Computed values

| compound | system | functional | remark | result |
|---|---|---|---|---|
| polar o-ZrO$_{2}$ with 6.25% of the cations replaced by Gd and 1.56% of the O sites left vacant as compensation | ε = +1% (biaxial), (001) film, Zr$_{30}$Gd$_{2}$O$_{63}$ SQS supercell, uniform P reversal, oxygen moving across the cation planes via a Pbcm structure | DFT (r2SCAN) | not checked against measurements | polarization reversal barrier 164.2 meV per formula unit; relative energy of the reversed state (initial state = 0, dopants not redistributed) 14.6 meV per formula unit; P$_{sp}$ (half the switching charge along c) 69.8 μC cm⁻² |
| polar orthorhombic (Pca21) Hf0.5Zr0.5O2 with Ca on 3.12% of the cation sites and compensating vacancies on 1.56% of the O sites | (001) film at -3% biaxial strain, one quasi-random Zr16Hf15CaO63 cell, uniform polarization reversal through the tetragonal structure | DFT (PBEsol) | not checked against measurements | polarization reversal barrier 48.8 meV per formula unit; relative energy of the reversed state (initial state = 0, dopants not redistributed) 22.1 meV per formula unit; P$_{sp}$ (half the switching charge along c) 57.7 μC cm⁻² |
| polar orthorhombic (Pca21) Hf0.5Zr0.5O2 with Sn on 6.25% of the cation sites and uncompensated vacancies on 1.56% of the O sites | stress-free, one quasi-random Hf15Zr15Sn2O63 cell, lowest unconstrained path found for polarization reversal in 32 formula units | DFT (PBEsol) | not checked against measurements; may be too low; the saddle is unconfirmed; a path that begins at a vacancy wasn't tried | polarization reversal barrier 75.8 meV per formula unit |
| polar o-HfO$_{2}$ with 3.12% of the cations replaced by Ca and 1.56% of the O sites left vacant as compensation | ε = -2% (biaxial), (001) film, Hf$_{31}$CaO$_{63}$ SQS supercell, uniform P reversal, oxygen moving across the cation planes via a Pbcm structure | DFT (r2SCAN) | not checked against measurements | polarization reversal barrier 157.4 meV per formula unit; relative energy of the reversed state (initial state = 0, dopants not redistributed) -0.1 meV per formula unit; P$_{sp}$ (half the switching charge along c) 66.3 μC cm⁻² |